monoclinic ReMoS3Se (P2/m); r2SCAN (remark: doubtful: it includes the strain energy of another functional's geometry); formation energy -0.6 eV/atom
trigonal Cu7Co7Ru2 (P3m1); PBEsol; formation energy 0.1 eV/atom
monoclinic Sn2Mg (C2/m); PET-OMAD-S (machine-learned potential) (remark: doubtful: it relaxed to a cell whose proportions differ from the given one's by over 8%); formation energy -0.1 eV/atom
trigonal W6V2CN7 (P3m1); HSE06; formation energy -0.4 eV/atom
cubic Cd3Zr (Pm-3m); LDA (remark: doubtful: it includes the strain energy of another functional's geometry); formation energy -0.1 eV/atom
orthorhombic BiSbSe3 (Pmn21), 2D slab, 1 ML; r²SCAN+D3(BJ); formation energy -0.2 eV/atom
monoclinic GaSc3Y2N6 (C2/m); PBEsol; formation energy -1.6 eV/atom
TiRhPtZn (I-4m2); vdW-DF2 (remark: doubtful: it includes the strain energy of another functional's geometry); formation energy -0.7 eV/atom